First-principles data

According to r2SCAN with HSE06's shift, amorphous GeAsSe (atomic ratio Ge:As:Se = 32:38:30) (remark: a learned potential made the glass) has a refractive index at 1550 nm of 3.600.
At the r2SCAN with HSE06's shift level, amorphous InGeTeSe (atomic ratio In:Ge:Te:Se = 8:26:35:31) (remark: a learned potential made the glass) shows a refractive index at 1550 nm of 3.576.
At the r2SCAN with HSE06's shift level, amorphous InGeTe (atomic ratio In:Ge:Te = 19:21:60) (remark: a learned potential made the glass) shows a refractive index at 1550 nm of 4.038.
According to r2SCAN with HSE06's shift, amorphous AsTeS (atomic ratio As:Te:S = 39:34:27) (remark: a learned potential made the glass) has a refractive index at 1550 nm of 3.569.
According to r2SCAN with HSE06's shift, amorphous GeSiSe (atomic ratio Ge:Si:Se = 44:22:34) (remark: a learned potential made the glass) has a refractive index at 1550 nm of 3.825.
At the r2SCAN with HSE06's shift level, amorphous Ge38Sb11Se51 (remark: a learned potential made the glass) shows a refractive index at 1550 nm of 3.409.
At the r2SCAN with HSE06's shift level, amorphous Ge29Si21Te27Se23 (remark: a learned potential made the glass) shows a refractive index at 1550 nm of 3.442.
According to r2SCAN with HSE06's shift, amorphous AsSbSe (atomic ratio As:Sb:Se = 18:27:55) (remark: a learned potential made the glass) has a refractive index at 1550 nm of 3.286.
According to r2SCAN with HSE06's shift, amorphous AsSbSe (atomic ratio As:Sb:Se = 21:46:33) (remark: a learned potential made the glass) has a refractive index at 1550 nm of 4.639.
At the r2SCAN with HSE06's shift level, amorphous Ge38As21Se41 (remark: a learned potential made the glass) shows a refractive index at 1550 nm of 3.462.
At the r2SCAN with HSE06's shift level, amorphous Sb32Ge19Se49 (remark: a learned potential made the glass) shows a refractive index at 1550 nm of 3.784.
According to r2SCAN with HSE06's shift, amorphous GeSiTeSe (atomic ratio Ge:Si:Te:Se = 31:26:21:22) (remark: a learned potential made the glass) has a refractive index at 1550 nm of 3.586.